rev-vdW-DF2 gives atomic Ni adsorbed on Al/Ni-terminated NiAl(110) a net Bader charge on the adsorbate of -0.65 e, a work function change on adsorption (one adsorbate per 0.94 nm²) of -0.20 eV and a highest harmonic wavenumber of the adsorbate of 191 cm-1. transition-state theory on ωB97M-V//r²SCAN+rVV10 gives the reaction benzotriazole → C6H4N3* + H* (by N-H scission, opening one of the surface's Si-O bonds) on SiOCH, modeled as methylated amorphous SiO2 with 2.8 Si-CH3 and 1.4 OH per nm² (cell footprint 1.45 nm², gas pressure set to 10 Pa) (remark: r2SCAN+rVV10 missed its lab check on sticking probabilities; one patch of a glass that a learned potential made; the product can fall back, so it assumes a further step that takes 1 s; the slab may have a lower form; with estimated vibrations) a log10 of the net rate per site in s⁻¹, ignoring competing reactions (150 °C) of -24.6, a log10 of the net rate per site in s⁻¹, ignoring competing reactions (250 °C) of -22.7, a log10 of the net rate per site in s⁻¹, ignoring competing reactions (350 °C) of -21.5 and a log10 of the net rate per site in s⁻¹, ignoring competing reactions (450 °C) of -20.6. harmonic transition-state theory on optB88-vdW//rev-vdW-DF2 gives the reaction Ti(N(CH3)2)3(Cp)* → Ti(cyclo[CCHCHCHCH])(N(CH3)2)3* + H* on Si-terminated C49-TiSi2(021) (axes a < c < b) (remark: the same calculation in rev-vdW-DF2 missed its lab check on barriers) a log10 of the forward rate constant in s⁻¹ (200 °C) of 4.2, a log10 of the forward rate constant in s⁻¹ (300 °C) of 5.7, a log10 of the forward rate constant in s⁻¹ (400 °C) of 6.7, a log10 of the backward rate constant in s⁻¹ (300 °C, per site at unit coverages) of 3.0 and a log10 of the reaction probability per collision from the gas (300 °C) of -4.0. harmonic transition-state theory on optB88-vdW//rev-vdW-DF2 predicts that CFO* → CO* + F* on W(110) (remark: the same calculation in rev-vdW-DF2 missed its lab check on barriers) has a log10 of the forward rate constant in s⁻¹ (200 °C) of 10.4, a log10 of the forward rate constant in s⁻¹ (300 °C) of 10.8, a log10 of the forward rate constant in s⁻¹ (400 °C) of 11.2 and a log10 of the backward rate constant in s⁻¹ (300 °C, per site at unit coverages) of -1.1. HSE06 on r²SCAN geometries predicts that a Ga atom (bonded to 4 O; 3.03 Å from the defect) at an O vacancy holding one H (charge +1; as H on metal; the missing O was bonded to 3 Ga; nearest metals Ga at 1.8 Å, Ga at 2.0 Å, Ga at 2.3 Å, Ga at 3.1 Å and Ga at 3.2 Å) in glassy Ga2O3 (remark: such values missed their lab check; a learned potential made the glass) has a quadrupole coupling C_Q of ⁷¹Ga of 12.8 MHz. HSE predicts that a dangling bond of O3≡Si• type near the SiO2/Si0.75Ge0.25(001) interface (Si0.75Ge0.25 strained to Si) (3.6 Å into the amorphous SiO2 from interface 2, total charge 0, reaction: Si• + H2 → Si-H + H) (remark: one path at one site in one model; the products have a lower arrangement; this method missed its lab check) has an energy of the final state relative to the neutral dangling bond alone and H2 in the gas of 0.32 eV. LAK on r²SCAN geometries predicts that an In atom (bonded to 6 O; 2.45 Å from the defect) at an O vacancy holding one H (charge +1; as H on metal; the missing O was bonded to 3 In and 1 Zn; nearest metals In at 1.9 Å, In at 2.5 Å, Zn at 2.6 Å, In at 2.7 Å and In at 3.3 Å) in amorphous In-Ga-Zn oxide (In:Ga:Zn = 2:1:1) (remark: such values missed their lab check, which had only other elements; a learned potential made the glass; includes a lasting rearrangement of the glass) has a quadrupole coupling C_Q of ¹¹⁵In of -276 MHz. r²SCAN gives an O atom (bonded to 1 In and 3 Zn; 2.66 Å from the defect) at an O vacancy holding one H (charge +1; as H on metal; the missing O was bonded to 1 In and 3 Zn; nearest metals Zn at 1.7 Å, In at 2.1 Å, Zn at 2.2 Å, Zn at 2.5 Å and Zn at 3.1 Å) in amorphous ternary oxide containing indium and zinc in a mole ratio of 1 to 3 (remark: such values missed their lab check; a learned potential made the glass) a quadrupole coupling C_Q of ¹⁷O of 2.95 MHz and a field-gradient asymmetry η of 0.38. r²SCAN+rVV10 predicts that the reaction Si-O + H2O → Si-OH + H-O of one molecule with one Si-O bond in Na2Si2O5 with an amorphous structure (at one 1.67 Å bond picked for a low product, with the attacked Si bonded to 4 O, and the leaving O to 2 Si and 1 Na at angles of 92° and 150° to the bond, with the molecule beside it, before it reacts) (remark: a learned potential made the glass; other bonds change too) has a distance from the attacked Si to the leaving O of 1.67 Å, a distance from the attacked Si to the molecule's O of 3.19 Å, a distance from the molecule's O to the transferred H of 0.98 Å and a distance from the leaving O to the transferred H of 2.53 Å. transition-state theory on r²SCAN+rVV10 gives the reaction O-H* + MoCl5 → O-MoCl4* + HCl at a full inhibitor layer of hexafluoroacetylacetone (enol) (bound by Hhfac + OH* → C5HO2F6* + H2O; 2.7 per nm²) on a-Al2O3 (7.2 OH/nm²) (cell footprint 1.11 nm², gas pressure set to 10 Pa) (remark: not checked against measurements; one patch of a glass that a learned potential made; the slab has a lower form; with estimated vibrations) a log10 of the net rate per site in s⁻¹, ignoring competing reactions (250 °C) of -18.6, a log10 of the net rate per site in s⁻¹, ignoring competing reactions (400 °C) of -15.0 and a log10 of the net rate per site in s⁻¹, ignoring competing reactions (550 °C) of -12.7. rev-vdW-DF2 gives the band of the symmetric Si-H stretch of SiH3 bonded to Si (one mode per cell) at the reacting site after the step SiH4(g) → SiH3* + H* (at the two atoms of one dimer (bare Si and bare Si)) on clean Si0.25Ge0.75(001)-2×1 (simulation cell of 2.5 nm²) (remark: the product may have lower forms) a harmonic wavenumber of 2112 cm-1. GGA-PBEsol gives α-PbO2-type TiO2 with 1 Ga for Ti and 1 Sb for Ti in 8 formula units (lowest arrangement found, stress-free) (remark: the same calculation in r2SCAN+rVV10 missed its lab check; these methods wrongly put other TiO2 phases below rutile; the α-PbO2-type cell's phonons weren't tested) an energy relative to the rutile phase of -12.7 meV per formula unit. harmonic transition-state theory on optB88-vdW//rev-vdW-DF2 gives CCHCHCHC* → CCHCHCC* + H* on Rh(211) (remark: the same calculation in rev-vdW-DF2 missed its lab check on barriers) a log10 of the forward rate constant in s⁻¹ (200 °C) of 2.6, a log10 of the forward rate constant in s⁻¹ (300 °C) of 4.5, a log10 of the forward rate constant in s⁻¹ (400 °C) of 5.9 and a log10 of the backward rate constant in s⁻¹ (300 °C, per site at unit coverages) of 7.5. RPBE gives L12 Ir3Ti (remark: not checked against measurements) a product ρλ of resistivity and mean free path (constant mean free path) of 7.95 ×10⁻¹⁶ Ω m². r²SCAN gives (111) cleavage through a layer of substitutional Mn on Al sites in Al [#225] (3.63 Mn atoms/nm² (1 per 4 primitive surface cells), charge-neutral supercell, cleaved between atomic layers 2.30 Å apart) a rigid separation energy (at a rigid opening of 2.2 Å) of 1.790 J/m² and a rigid separation energy (rigidly separated, far apart) of 1.995 J/m². ωB97M(2)//PBE0-D3(BJ) predicts that the gas-phase reaction Al(N(CH3)2)2(CH3O) → AlH(N(CH3)2)2 + HCHO (remark: not checked against measurements) has a reaction enthalpy at 298 K of 203.4 kJ/mol. HSE06 on r²SCAN+rVV10 geometries predicts that antipolar orthorhombic (Pbca) HfO2 with Mg on 3.12% of the cation sites and compensating vacancies on 1.56% of the O sites (clamped to the polar phase's (001) plane at -3% biaxial strain, in its own lowest orientation, one quasi-random Hf31MgO63 cell) (remark: not checked against measurements) has an energy relative to the polar Pca21 film of -95.0 meV per formula unit. optB88-vdW//r²SCAN+rVV10 predicts that the reaction Hf(MeCp)2Me2 → C14H19Hf* + H* (by C-H scission; Hf(MeCp)2Me2 = dimethylbis(methylcyclopentadienyl)hafnium) on clean Pt(111) surface (supercell area of 1.07 nm²) (remark: r2SCAN+rVV10 missed its lab check on barriers; a lower path may exist; a lower, reacted state exists; its electronic state is in doubt) has an activation barrier (from the adsorbed state) of 0.56 eV. a collision-limit estimate on ωB97M-V//PBE0-D3(BJ) gives the gas-phase reaction V(SMe)4 → V(SMe)3 + SMe (remark: not checked against measurements; unsure, as CCSD(T) disagrees) a log10 of an upper bound on the high-pressure rate constant in s⁻¹ (200 °C) of -5.6, a log10 of an upper bound on the high-pressure rate constant in s⁻¹ (300 °C) of -1.2 and a log10 of an upper bound on the high-pressure rate constant in s⁻¹ (400 °C) of 1.9. ωB97X-D3(BJ) predicts that gaseous Sn(OtBu)4⁻ (doublet, anion of: tetrakis(tert-butoxo)tin) has a Hirshfeld charge on the Sn atom of 0.56 e, a least positive Hirshfeld charge on one tert-butoxo ligand of -0.40 e, a most positive Hirshfeld charge on one tert-butoxo ligand of -0.38 e, a Hirshfeld spin population on the Sn atom of 0.49, a lowest Hirshfeld spin population on one tert-butoxo ligand of 0.05 and a highest Hirshfeld spin population on one tert-butoxo ligand of 0.21. a collision-limit estimate on PBE0-D3(BJ) with Lindemann falloff predicts that the gas-phase reaction MoBr4 → MoBr3 + Br (remark: not checked against measurements) has a log10 of an upper bound on the rate constant in s⁻¹ (300 °C, in 100 Pa of N2) of -9.6. HSE06 on r²SCAN geometries gives an O atom (bonded to 1 In and 2 Ga at 1.82 to 2.10 Å) (the higher in coupling of 2 such) in reduced-density amorphous InGaZnO4 (ρ = 4.75 g cm⁻³) (quenched structure 4, no defects) (remark: such values missed their lab check; a learned potential made the glass) a quadrupole coupling C_Q of ¹⁷O of 5.63 MHz. HSE06-D3(BJ)//r²SCAN+rVV10 predicts that tricarbonyl(trimethylenemethane)ruthenium adsorbed on a full inhibitor layer of hexafluoroacetylacetone (enol) (bound by Hhfac + NH2* → C5HO2F6* + NH3; 1.7 per nm²), less one molecule per cell, on amorphous Si3N4 with 4.3 NH2 and 4.3 NH per nm² (1.16 nm² cell) (remark: not checked against measurements; one patch of a glass that a learned potential made; the slab has a lower form) has a molecular adsorption energy (negative if bound) of -0.82 eV. LAK ΔSCF on r²SCAN geometries gives a Ga atom (neighbours O at 1.80, 1.84 and 1.85 Å; H at 1.62 Å; nearest metal Ga at 3.15 Å; 1.62 Å from the defect) at an O vacancy holding two H (charge 0; as two H on metals; the missing O was bonded to 2 In and 2 Ga; nearest metals Ga at 2.1 Å, In at 2.1 Å, Ga at 2.2 Å, In at 2.5 Å and Ga at 3.3 Å) in amorphous ternary oxide containing indium and gallium in a mole ratio of 3 to 1 (remark: not checked against measurements; a learned potential made the glass) a core-level Ga 2p binding-energy shift (relative to its element's mean in the defect-free film) of -0.30 eV. optB88-vdW//rev-vdW-DF2 predicts that BHI2* on Cu(111) (remark: the same calculation in rev-vdW-DF2 missed its lab check on binding energies; some starts fell apart, so it may be short-lived) has a harmonic free energy of adsorption at 10 Pa (200 °C) of 0.57 eV, a harmonic free energy of adsorption at 10 Pa (300 °C) of 0.82 eV and a harmonic free energy of adsorption at 10 Pa (400 °C) of 1.06 eV. rev-vdW-DF2//r²SCAN+rVV10 predicts that AlMe2Cl adsorbed on Si0.5Ge0.5(100)-(2×1), with one H on each dimer atom (adsorbed without dissociation, 0.82/nm²) (remark: not checked against measurements; one random arrangement of the alloy) has an adsorption energy (against half a free [AlMe2Cl]2 molecule) of 0.04 eV. r²SCAN+rVV10 predicts that one tungsten atom on free-standing monolayer 1H-MoTe2 with one molybdenum vacancy (adsorption configuration, supercell of 62 atoms excluding the adatom) has a highest filled level relative to the vacuum (on the atom's side) of -4.66 eV and a lowest empty level relative to the vacuum (on the atom's side) of -4.26 eV. r²SCAN predicts that an O atom (bonded to 2 In and 1 Ga; to 2 In and 2 Ga without the defect; 3.13 Å from the defect) at interstitial H (charge -1; as H on metal; nearest metals Ga at 1.7 Å, Ga at 1.8 Å, Ga at 2.3 Å, Ga at 2.8 Å and In at 3.3 Å) in amorphous ternary oxide containing indium and gallium in a mole ratio of 1 to 5 (remark: such values missed their lab check; a learned potential made the glass; usually not the lowest form at this charge) has a quadrupole coupling C_Q of ¹⁷O of 4.29 MHz and a field-gradient asymmetry η of 0.35. GGA-PBEsol predicts that wz-ZnO with a cation-site Ca concentration of 8.33% ((0001) film, +3% biaxial strain, one Zn44Ca4O48 SQS) (remark: the same calculation in HSE06 missed its lab check) has a theoretical band gap (counting any defect levels) of 1.00 eV. transition-state theory on HSE06-D3(BJ)//r²SCAN+rVV10 predicts that the reaction PH3 → PH2* + H* (opening one of the surface's Si-Si bonds) on Cl-terminated Si(100)-(2×1), one Cl per surface dimer atom (cell footprint 1.18 nm², gas pressure set to 10 Pa) (remark: r2SCAN+rVV10 missed its lab check on sticking probabilities; the product can fall back, so it assumes a further step that takes 1 s; with estimated vibrations) has a log10 of the net rate per site in s⁻¹, ignoring competing reactions (150 °C) of -18.1, a log10 of the net rate per site in s⁻¹, ignoring competing reactions (250 °C) of -16.2, a log10 of the net rate per site in s⁻¹, ignoring competing reactions (350 °C) of -15.7 and a log10 of the net rate per site in s⁻¹, ignoring competing reactions (450 °C) of -15.3. TASK on r²SCAN geometries predicts that SiGe (F-43m) with Ga on 3.7% of the Ge sites (8.7×10²⁰ cm⁻³) (ordered alloy, periodic array of neutral dopants, at the undoped r2SCAN lattice, no spin-orbit coupling) (remark: the same calculation in HSE06 missed its lab check) has an optical effective mass (undoped host with as many holes in rigid bands) of 0.301 m_e and a unscreened plasma energy (undoped host with as many holes in rigid bands) of 1.99 eV. B2GP-PLYP-D3(BJ)//ωB97X-D3(BJ) predicts that the reaction Ta(SH)3(g) + e⁻ → Ta(SH)2⁻(g) + SH(g) (remark: not checked against measurements; a ground state's spin is unsure; the neutral has a lower form) has a thermochemical threshold energy at 0 K of 2.69 eV.